Calculated properties

Task: estimate the DFT-r2SCAN result for HfMo$_{3}$V$_{2}$N$_{6}$ in P3m1.
Answer: density of states within about 0.4 eV of the Fermi level 0.435 states/eV per atom